According to r2SCAN+rVV10, Et3Al on bare Al(111) (adsorbed as the whole molecule, 0.91 per square nanometre) has a nearest adsorbate Al–surface Al bond distance of 3.01 angstrom and a largest change in d(Al–C) from the free to the adsorbed molecule of 0.049 angstrom.

At the r2SCAN level, C substituting for O adjacent to Ba substituting for Hf in monoclinic hafnium dioxide (charge +2, on the O site with 3 Hf at 2.04 to 2.14 Å, atom: Ba with 8 O at 2.36 to 3.18 Å, part of the defect) shows a net Bader charge on Ba in the ground state of 1.57 e.

According to HSE06, freestanding monolayer 2H-WSe2 with NH3 at the Se site (remark: a charge is only barely stable) has a stable charge state at midgap Fermi level of 0.00 e, a highest stable charge state of 2 e and a smallest stable q (signed) of -1 e.

According to r2SCAN, an O atom (bonded to 3 In, 1 Ga and 1 Zn at 1.92 to 2.51 Å) in a-InGaZnO (In:Ga:Zn = 3:2:1) (quenched, defect-free, sample ID 5) (remark: such values missed their lab check; a learned potential made the glass) has a ¹⁷O NMR quadrupolar coupling parameter C_Q of 3.08 MHz and a η_Q of 0.60.

At the r2SCAN on HSE06 geometries level, Al substituting for Ge adjacent to Al substituting for Ge in rutile germanium oxide [#136] (charge 0, spin 1, about Cs symmetry, nucleus: O with 2 Ge at 1.85 to 1.89 Å and 1 Al at 1.89 Å, 2.67 Å from the atom with the most spin, mean of 2 alike) (remark: in a test radical the isotropic part was over 25% off the all-electron value) shows an a_iso(¹⁷O) of -2.77 MHz and an anisotropic ¹⁷O hyperfine coupling constant b (A∥ = a + 2b) of -3.60 MHz.

At the r2SCAN ΔSCF on HSE06 geometries level, a Si atom (bonded to 3 Si at 2.37 to 2.38 Å; 2.1 Å from the defect's centre; 7.4 Å into the Si0.75Ge0.25 from the Si0.75Ge0.25/SiO2 interface at the channel's lower face) at a Si vacancy (charge -2; 7.3 Å into the Si0.75Ge0.25 from the Si0.75Ge0.25/SiO2 interface at the channel's upper face) in a stack of HfO2/SiO2 on Si0.75Ge0.25(001) strained to Si (remark: atoms' shifts narrowly missed their lab check; one small model of the interface; the alloy is an ordered stand-in; an unsure alignment; the frozen core made Si's shifts 12% too large in test molecules; not converged with the cell's size) shows a Si 2p XPS chemical shift relative to the average binding energy inside defect-free Si0.75Ge0.25 of -1.31 eV.

According to HSE06 ΔSCF on r2SCAN+rVV10 geometries, an F atom (in C5H2F6O2; bonded to C; F-C 1.33 Å; one of 3 alike) of reacted hexafluoroacetylacetone (enol) (inserted into a surface Si-Si bond) on fluorine-passivated Si(100)-2×1 surface with a single F on every dimer atom (adsorption density 0.85 nm⁻²) (remark: not checked against measurements; other products may be lower) has a F 1s chemical shift relative to F bonded to C in gas-phase Hhfac, mean over 3 alike atoms of -0.83 eV.

According to r2SCAN, a Ga atom (neighbours O at 1.83, 1.94 and 1.95 Å; H at 1.55 Å; nearest metal Ga at 3.09 Å; 1.55 Å from the defect) at interstitial H (charge -1; as H on metal; nearest metals Ga at 1.6 Å, Ga at 1.9 Å, Zn at 3.1 Å, In at 3.1 Å and Ga at 3.4 Å) in amorphous In-Ga-Zn oxide (In:Ga:Zn = 2:1:2) (remark: not checked against measurements; a learned potential made the glass; usually not the lowest form at this charge; includes a lasting rearrangement of the glass; without the cell's charged background, about 0.2 eV higher per unit of positive charge; with the core hole its sign may differ) has an initial-state Ga 1s binding energy relative to the average for gallium in the defect-free film of 0.26 eV and a change in the atom's initial-state Ga 1s binding energy on introducing the defect of 0.16 eV.

According to rev-vdW-DF2, H2 adsorbed on Rh(111) precovered with 4.0 CHC per nm² (1.01 nm² cell) (remark: this method missed its lab check on clean surfaces; the surface itself rearranges; an adsorbed state may be short-lived; it may split as it lands) has a ΔE_ads relative to the clean surface (positive = weaker adsorption) of 0.18 eV.

At the ωB97M-V/C-PCM//B3LYP-D4 level, the aqueous cleavage of the Si-O bond of Si(OH)3-OC2H5 (a cluster model of deposited SiO2) by water (neat H₂O, associative path, 3 added explicit H₂O) (remark: this method missed its lab check) shows a ΔG‡(25 °C, largest rise from reactants or any earlier minimum) of 102.5 kJ/mol and a common logarithm of the transition-state theory (TST) rate per bond per second in pure water at 25 °C of -5.2.

At the G0W0@ωB97X-D3(BJ)//ωB97X-D3(BJ) level, gaseous Cu(acac)(SMe2) (name: (acetylacetonato)(dimethyl sulfide)copper) (remark: not checked against measurements) shows a binding energy of occupied level 7 counted down from the HOMO, degenerate levels counted once of 10.0 eV, a binding energy of occupied level 8 counted down from the HOMO, degenerate levels counted once of 10.7 eV, a binding energy of occupied level 9 counted down from the HOMO, degenerate levels counted once of 11.7 eV, a binding energy of occupied level 10 counted down from the HOMO, degenerate levels counted once of 12.4 eV, a binding energy of occupied level 11 counted down from the HOMO, degenerate levels counted once of 12.7 eV and a binding energy of occupied level 12 counted down from the HOMO, degenerate levels counted once of 13.1 eV.

According to PBEsol on HSE06 geometries, an Ir substitutional in cubic diamond (carbon) (charge 0, spin 1/2, about C3v symmetry, nucleus: C with 3 C at 1.50 Å and 1 Ir at 1.84 Å, 1.84 Å from the atom with the most spin) has an isotropic HFCC for ¹³C of 37.6 MHz, an axial component b of the carbon-13 hyperfine tensor (A∥ = a + 2b) of 30.7 MHz and a site spin magnetisation (Voronoi-cell integration) of 0.244 electrons.

At the r2SCAN level, an O atom (bonded to 3 In and 1 Ga; 3.69 Å from the defect) at interstitial H (charge -1; as a hydroxyl; nearest metals Ga at 2.6 Å, In at 2.7 Å, In at 2.7 Å, Zn at 2.8 Å and Zn at 2.8 Å) in a-InGaZnO (In:Ga:Zn = 3:1:2) (remark: not checked against measurements; a learned potential made the glass; metals trap two of the electrons, and in HSE06 such forms are almost never as stable as charge +1; includes a lasting rearrangement of the glass; without the cell's charged background, about 0.2 eV higher per unit of positive charge; with the core hole its sign may differ) shows an initial-state O 1s binding energy relative to the average for oxygen in the defect-free film of 0.26 eV and a change in the atom's initial-state O 1s binding energy on introducing the defect of -0.15 eV.

According to DD-r2SCAN, Zn on Ga's site next to a vacancy of As in zinc-blende GaAs [F-43m] (net spin 1 μB at charge -1 and 0 μB at charge -2) (remark: one charge is never the lowest (negative U); one vibration describes it poorly; such values missed their lab check) has a Huang-Rhys parameter for charge state -1, from the relaxed geometry of charge state -2 of 46, an effective phonon frequency ħΩ for charge state -1 in the -1/-2 configuration coordinate diagram of 9 meV, a Huang-Rhys parameter for charge state -2, from the relaxed geometry of charge state -1 of 38, an effective phonon frequency ħΩ for charge state -2 in the -1/-2 configuration coordinate diagram of 13 meV and an emission FWHM at 0 K for hole capture in charge state -2 of 0.11 eV.

At the PBE0-D3(BJ)//ωB97X-D3(BJ) level, the gas-phase dissociation SeMePh → SeMe + Ph (remark: not checked against measurements) shows a D_0 of 3.11 eV.

According to r2SCAN+rVV10, one H2O molecule in a-Y2Si2O7 (at one cell's bottleneck, in a ring of 4 Y, 3 Si and 7 O atoms, centred 1.3 Å from the nearest atom of the undisturbed glass, closest contact H to O 1.39 Å, at the transition state) (remark: a learned potential made the glass; bonds of the glass change; for the intact gas, which may also react with the glass; one of the path's saddles is unconfirmed, so the barrier may be too low; a lower path may be missing; the top is approximate, as no saddle converged) has a sum of the net Bader charges of the molecule's atoms of -0.04 e, a maximum bond length in the molecule of 1.034 angstrom, a maximum atomic displacement of the glass of 1.76 angstrom, a glass strain energy of 2.27 eV and a ΔE_strain remaining in the host after gas removal of 0.34 eV.

According to r2SCAN-D4/SMD//B3LYP-D4 with 12 explicit outer waters, the aqueous-phase conversion of [WO2(C2O4)(OH)(H2O)]⁻ to [WO2(C2HO4)(C2O4)(H2O)]⁻ by C2H2O4 with release of H2O (ligand, in any protonation state: oxalate) (remark: not checked against measurements, and ωB97M-V/SMD's mean absolute error on binding constants is 2.5 log units; a structure keeps a stray imaginary mode; a species may have a lower form) has a common logarithm of the reaction equilibrium constant at 25 °C of -8.4.

At the transition-state theory with Eckart tunneling on r2SCAN-D4//ωB97X-D3(BJ) level, the gas-phase addition RuO4 + GeH4 → RuO2(GeH3O)(OH) (remark: not checked against measurements; may be far slower at low pressure) shows a log₁₀ of the rate coefficient in cm³ molecule⁻¹ s⁻¹ at 100 °C in the high-pressure limit of -15.0, a log₁₀ of the rate coefficient in cm³ molecule⁻¹ s⁻¹ at 200 °C in the high-pressure limit of -14.4, a log₁₀ of the rate coefficient in cm³ molecule⁻¹ s⁻¹ at 300 °C in the high-pressure limit of -14.0 and a log₁₀ of the rate coefficient in cm³ molecule⁻¹ s⁻¹ at 400 °C in the high-pressure limit of -13.7.

According to ωB97X-D3(BJ), gaseous Zr(OMe)4(NCMe) (name: (acetonitrile)tetramethoxozirconium) has a ∠(O–Zr–O)_max of 116 deg.

At the RPBE on r2SCAN geometries level, an added Li atom in a-Ta50C25N25 (initially placed in the largest voids and relaxed, averaged over sites) (remark: the same calculation in r2SCAN missed its lab check; a learned potential made the glass; other atoms move most in some hops; the glass settled further at some sites; single hops understate the barrier to diffusion) shows a migration barrier of the lowest-energy single hop, relative to its starting site of 1.68 eV and an E_sol at the TS of the minimum-barrier hop (vs. bulk Li) of 1.24 eV.

At the PBEsol level, boron interfacial diffusion at the coincidence-lattice interface of Rh(111) against Ta-terminated WC-type TaN(0001) (lattices matched 16:13 by surface cells, in-plane rotation 13.9°, TaN lattice strained to fit by 1.5% and 1.5%) (remark: the same calculation in r2SCAN missed its lab check; an idealized interface) shows an Arrhenius activation energy for diffusion along [-101], including any point-defect formation term of 1.98 eV, an Arrhenius activation energy for diffusion along [1-21], including any point-defect formation term of 1.98 eV, a minimum activation energy over directions, referenced to bulk diffusion of -0.33 eV and an effective boundary activation energy with segregation, Q_gb + E_seg, minus the bulk activation energy (lowest-Q direction) of -0.62 eV.

According to ωB97X-V, the WH(O)F3 + AlH3 → WH2(O)F2 + AlH2F ligand-exchange transition state in the gas phase (singlet pathway) has a r_W–F (breaking bond) of 1.90 angstrom, a Mayer bond order for the W-F bond being cleaved of 0.92, a r_Al–H (breaking bond) of 2.73 angstrom, a Mayer bond order for the Al-H bond being cleaved of 0.03, an interatomic distance R(W-H) of the incipient bond of 1.71 angstrom and a Mayer bond order of the incipient W···H bond of 0.92.

According to PBEsol, the band of the rock of CH3 bonded to N (the 2nd highest in wavenumber of 3 such; 3 modes per cell) at the reacting site after the step S-H* + Hf(NMe2)4 → S-Hf(NMe2)3* + HNMe2 on Ge(100)-(2×1), with one SH and one H on each dimer, and every SH on the same side of the row (1.3 nm² cell) (remark: not checked against measurements; the product may have lower forms) has an IR intensity per cell with the field normal to the surface of 5.0 km/mol.

According to r2SCAN+rVV10, the reaction SiH2Cl* → SiH2* + Cl* (decomposition of an adsorbed fragment; the group's Cl moves to a surface Ge atom that is three or more bonds from its site, and its Si atom bonds to a surface Ge atom that is two bonds from its site) at the two atoms of one dimer (Ge-SiH2Cl and Sn-Cl) on otherwise bare Ge(001)-(2×1) (2.56 nm² supercell) (remark: not checked against measurements; a state with two lone dangling bonds may have a lower, spin-polarized form; other bonds change too; the reference surface relaxed to a lower form) has a reaction energy of 0.56 eV.

According to r2SCAN, an O atom (bonded to 3 In and 1 Ga; 3.27 Å from the defect) at an O vacancy (charge +2; the missing O was bonded to 1 In and 2 Ga; nearest metals In at 2.4 Å, Ga at 2.5 Å, Ga at 2.6 Å, Ga at 2.8 Å and Ga at 3.2 Å) in a-In-Ga-O (cation ratio In:Ga = 1:2) (remark: such values missed their lab check; a learned potential made the glass; includes a lasting rearrangement of the glass) has a ¹⁷O NMR quadrupolar coupling parameter C_Q of -1.27 MHz and a η_Q of 0.24.

According to r2SCAN, Au substituting for In in c-indium sesquioxide (at the In site with 6 O neighbors (average distance 2.18 Å), spin moment 1 μB in the +1 charge state and 0 μB in the 0 charge state, with the 0 charge state in a metastable structure) (remark: one charge is never the lowest (negative U)) has a mass-weighted displacement ΔQ between charge states +1 and 0 of 2.79 amu^½ Å and a largest atom displacement on changing charge state, +1/0 of 0.34 angstrom.

At the r2SCAN level, O diffusing interstitially in titanium monocarbide [#225] (kick-out configuration with O in place of C at the energy minimum, taken at the highest saddle for 3D migration, with 4 C and 4 Ti around O) shows a lower O vibrational frequency ħω normal to the jump path in a rigid host lattice of 71 meV and an upper local-mode energy ħω_⊥ of oxygen transverse to the path (frozen host) of 71 meV.

At the ωB97X-D3(BJ) level, gaseous Si(OCH3)3(SCH3) shows a permanent electric dipole moment (μ) of 0.85 D.

At the RPBE//rev-vdW-DF2 level, the reaction HiPr-amd* → iPr-amd* + H* on Al/Cu-terminated η2-CuAl(001) (axes b < c < a) (HiPr-amd: N,N'-diisopropylacetamidine, iPr-amd: N,N'-diisopropylacetamidinate) (remark: the barrier may be far too high, as the path may not begin at the reactant's lowest pose) shows an energy barrier for the surface reaction from the adsorbed initial state of 0.95 eV and a transition-state level on the energy profile, with the gas-phase reactant as zero of 0.77 eV.

At the HSE06 level, a Ge atom (bonded to 1 H at 1.69 Å, 2 Si at 2.37 to 2.39 Å and 1 Ge at 2.42 Å; bonded to the added H; 7.1 Å into the Si0.5Ge0.5 from the Si0.5Ge0.5/SiO2 interface at the channel's lower face) at interstitial H (charge +1; 8.1 Å into the Si0.5Ge0.5 from the Si0.5Ge0.5/SiO2 interface at the channel's lower face) in a stack of HfO2/SiO2 on Si0.5Ge0.5(001) strained to Si (remark: one small model of the interface; the alloy is an ordered stand-in; includes a wider rearrangement of the stack; atoms move off their sites) shows a ground-state Ge partial charge from intrinsic atomic orbitals of 0.16 e.

According to PBEsol ΔSCF on r2SCAN+rVV10 geometries, an N atom (bonded to 2 C and Si, and to Si of the surface) of intact adsorbed SiH2(NEt2)2 on bare NiSi (010) substrate (Pnma axes, b < a, c) (adsorption density 0.44 nm⁻²) (remark: not checked against measurements; the thin slab distorts; the surface is metastable, as it has a lower form) has a core-level N 1s binding-energy shift (relative to N bonded to 2 C and Si in gaseous SiH2(NEt2)2, after adding the adsorbate-free surface's work function) of 0.77 eV.

At the DD-PBE0 on HSE06 geometries level, Mn substituting for Hf in ordered Hf0.5Zr0.5O2 [#7] (polar orthorhombic phase, Hf and Zr in alternate (001) planes, charge -2, spin 5/2, about C1 symmetry, nucleus: O with 2 Zr at 2.07 to 2.20 Å, 1 Hf at 2.15 Å and 1 Mn at 2.34 Å, 2.34 Å from the atom with the most spin) shows an a_iso(¹⁷O) of -5.35 MHz, an anisotropic ¹⁷O hyperfine coupling constant b (A∥ = a + 2b) of -1.07 MHz, a ¹⁷O NQCC of -1.55 MHz and a site spin magnetisation (Voronoi-cell integration) of 0.035 electrons.